DFT results

r²SCAN with spin–orbit coupling predicts that AlRuF6 (R-3, rhombohedral) has a magnetocrystalline anisotropy constant of -6.79 MJ/m³, an E_MAE of -3.9 meV per magnetic atom and a spin magnetisation of 0.13 T.

r2SCAN gives MgZrIn2 (P4/mmm, tetragonal) (remark: metallic, and in good metals electrons carry most of the heat) a B/G of 1.50, a P-wave velocity V_P of 4.77 km s⁻¹, a v_t of 2.83 km s⁻¹, an average sound velocity of 3.13 km s⁻¹, a Debye temperature θ_D of 336 K and an amorphous limit of the lattice thermal conductivity of 0.75 W/m-K.

r2SCAN predicts that Sc2Mg3Cu4 (P-3m1, trigonal) has an unscreened plasma energy of the conduction electrons of 4.74 eV, a first (lowest) plasmon energy of 12.81 eV, a negative of the ratio of the real to the imaginary part of the permittivity at 633 nm of 0.76, a solar absorptivity of the opaque material of 35 %, a T_lum (film thickness 10 nm) of 40 % and a spectral width of the hyperbolic regime of 0.00 eV.

r2SCAN predicts that Nd2CdGe2 (P4/mbm, tetragonal) has a maximum ρλ over the transport axes of 41.9 ×10⁻¹⁶ Ω m².